KCaAs in P4/nmm, (100) facet, 12.7 Å film by TASK => E_vac − E_VBM 3.21 eV
PtTeCl2, neutral platinum vacancy defect in a sheet, 32-atom cell by HISS (remark: doubtful) => E_vac − E_VBM 7.28 eV
KGaPo2 in I4/mcm, (100) facet, 8.7 Å film by HSE12 => E_vac − E_VBM 5.58 eV
Ga2SeS in P2/m, sheet, 1 layer by HSE06+D3(BJ) => E_vac − E_VBM 6.49 eV
Bi5Sb7, (010) slab, about 13 Å thick ({11-20} on the underlying hexagonal axes), with P for the outermost Sb by HSE => E_vac − E_VBM 4.78 eV
La2Hf2O5Se2 in I4/mmm, (101) surface, 12.0 Å film by N12 => E_vac − E_VBM 3.78 eV
NaYSSe in R3m, (11-20) surface, 6.0 Å film by HISS => E_vac − E_VBM 5.30 eV
MgCdZnTe3 in Cm, (010) facet, 4.5 Å film by HSE => E_vac − E_VBM 6.09 eV
LiZrRhPb in F-43m, (110) facet, 11.5 Å film by HSE => E_vac − E_VBM 3.26 eV
In2AlPSb2 in I-4m2, (100) facet, 6.6 Å film by r²SCAN => E_vac − E_VBM 4.91 eV
YbBr2 in Pnnm, (110) surface, 9.3 Å film by HSE (remark: doubtful: two programs disagree under PBEsol; 4f levels left out) => E_vac − E_VBM 8.12 eV
magnesium orthogermanate in Pbam, (010) facet, 9.0 Å film by HSE => E_vac − E_VBM 7.57 eV